* Ni4B3 (space group Pnma), at 9 GPa: DFT (LDA) calculated band gap 0.00 eV
* NbV3Mo2Si2 (space group Pmm2, No. 25): DFT (r2SCAN) lattice constant a 4.790 Å, lattice constant b 4.894 Å, lattice constant c 4.790 Å, density 7.303 g/cm³, mean distance to the nearest neighbour 2.467 Å, shortest distance from Mo to its first shell of neighbours 2.434 Å